{"compound": "TaC", "space_group": "Fm-3m", "system": "free-standing 1.01 nm diameter [100] nanowire, 32 atoms per repeat, as Ta16C16, 300 K, current along the wire", "method": "DFT (r2SCAN)", "remark": "not checked against measurements", "ballistic electrical conductance for a chemical potential shift of -0.2 eV [G₀]": 8.55, "ballistic electrical conductance for a chemical potential shift of -0.1 eV [G₀]": 8.77, "ballistic electrical conductance for a chemical potential shift of +0.1 eV [G₀]": 9.97, "ballistic electrical conductance for a chemical potential shift of +0.2 eV [G₀]": 9.58}